Compound	Symmetry	System	Method	Result
LiNaSe	P4/nmm, No. 129	-	DFT (PBEsol)	lowest zone-centre optic mode frequency (negative when imaginary) 99.66 cm^-1; relative permittivity εr (electronic contribution, averaged over directions) 4.556; average linear CTE at room temperature 28.69 10⁻⁶/K; CTE perpendicular to c at room temperature 33.47 10⁻⁶/K; linear thermal expansivity along c at room temperature 19.13 10⁻⁶/K; mean Gruneisen parameter ⟨γ⟩ (300 K) 1.424
V2Ta3TiN6	R32, No. 155	at the lattice parameters of TiTa3Nb2N6	PBEsol+DMFT	calculated band gap 0.00 eV
BiSnIn2Pd	P3m1, No. 156	-	r2SCAN meta-GGA	D_calc 8.436 g/cm^3; mean nearest-neighbor separation 2.804 Å; lattice constant a 4.402 Å; unit cell dimension c 7.786 Å; average of the 7 shortest interatomic distances from the Pd site 2.792 Å
Al2S2Se	Imm2, No. 44	-	DFT-LDA	calculated band gap 0.95 eV